Computed values

Calculations on SnAl2SrBa2O9 [P-3m1, #164] (+0.75% biaxial strain in the (0001) plane) with TM yield a DOS within ~0.4 eV of E_F of 0.701 states/eV per atom.
With HSE, we obtain for Al2GaN2As [P3m1, #156] (+0.75% biaxial strain in the (10-10) plane) a DOS within ~0.4 eV of E_F of 0.086 states/eV per atom.